3C-silicon carbide (F-43m), C-site H, neutral, 1 unpaired electron, H relaxed off the site; PBEsol (partly with r2SCAN force constants) + T-matrix and Boltzmann transport (remark: the same calculation in r2SCAN missed its lab check; leaves out scattering by the defect's spin or reorientation; may not be converged in the phonon mesh; from a small supercell, whose images affect the defect strongly); threshold defect concentration (lowering the lattice thermal conductivity at 300 K by 10%): 2.3e+18 cm⁻³; threshold defect concentration (lowering the lattice thermal conductivity at 300 K by 50%): 4e+19 cm⁻³